DFT results

MgZn2-type DyMg2; r2SCAN meta-GGA; Tc (μ* = 0.10, no 4f moments): 0.69 K; Tc (μ* = 0.16, no 4f moments): 0.14 K
hexagonal Er-Zn-Ga compound ErZnGa (P63mc); r2SCAN meta-GGA; Tc (μ* = 0.10, no 4f moments): 0.00 K; Tc (μ* = 0.16, no 4f moments): 0.00 K
ErPd3S4 (Pm-3n); r2SCAN meta-GGA; Tc (μ* = 0.10, no 4f moments): 3.1 K; Tc (μ* = 0.16, no 4f moments): 1.4 K
hexagonal Dy-Zn compound DyZn5 (P6/mmm); r2SCAN meta-GGA; Tc (μ* = 0.10, no 4f moments): 0.69 K; Tc (μ* = 0.16, no 4f moments): 0.12 K
Ho4PdGa12 (Im-3m); r2SCAN meta-GGA; Tc (μ* = 0.10, no 4f moments): 0.00 K; Tc (μ* = 0.16, no 4f moments): 0.00 K
orthorhombic praseodymium nickel germanide (PrNiGe3) (Cmmm); r2SCAN meta-GGA; Tc (μ* = 0.10, no 4f moments): 0.86 K; Tc (μ* = 0.16, no 4f moments): 0.16 K
cubic Er-Cu-Al compound Er6Cu16Al7 (Fm-3m); r2SCAN meta-GGA; Tc (μ* = 0.10, no 4f moments): 0.00 K; Tc (μ* = 0.16, no 4f moments): 0.00 K
cubic terbium rhodium antimonide (Tb4Rh7Sb6) (Im-3m); r2SCAN meta-GGA; Tc (μ* = 0.10, no 4f moments): 1.2 K; Tc (μ* = 0.16, no 4f moments): 0.29 K